Simulation summary

At the r2SCAN+rVV10 with HSE06 band edges level, a Cl_O center in triclinic C₂₀H₁₄O₂ in P-1 (remark: further charges may be stable) shows a zero phonon line (electron capture at charge +1) of 2.27 eV, a relaxation energy (electron capture at charge +1) of 0.15 eV, a mean phonon energy (electron capture at charge +1) of 85 meV, a classical barrier to nonradiative capture (electron capture at charge +1) of 7.33 eV, an emission peak if radiative (electron capture at charge +1) of 2.12 eV and an emission width at 300 K (electron capture at charge +1) of 0.28 eV.

According to r2SCAN+rVV10 with HSE06 band edges, an As_Ge center in orthorhombic GeSe₂ in Fdd2 (on the 16b lattice site at 0.12, 0.14, -0.02) has a zero phonon line (hole capture at charge 0) of 1.26 eV, a relaxation energy (hole capture at charge 0) of 0.53 eV, a mean phonon energy (hole capture at charge 0) of 16 meV, a lower bound on the Huang Rhys factor (hole capture at charge 0) of 32.8, a classical barrier to nonradiative capture (hole capture at charge 0) of 0.25 eV and an emission peak if radiative (hole capture at charge 0) of 0.72 eV.